Calculated properties

Mg₃AgFe₂ (space group P4/mmm) / MACE-MPA-0 (machine-learned potential) / elastic constant C44: 51.82 GPa / Poisson's ratio (Hill average): 0.289 / longitudinal speed of sound in a polycrystal: 4.935 km/s / transverse speed of sound in a polycrystal: 2.690 km/s / elastic Debye temperature: 352.1 K
C₁₆H₄Br₄N₄ (space group P1̄) / HSE06+D3 (remark: doubtful) / mean electron effective mass: 3.62 m_e
LaNb2Al4 (space group I4/mmm) / MACE-MPA-0 (machine-learned potential) / volume: 19 Å³/atom
Fe₂P₂N₃Br₃ (space group P1) / TPSSh (remark: doubtful) / computed smallest direct gap: 1.399 eV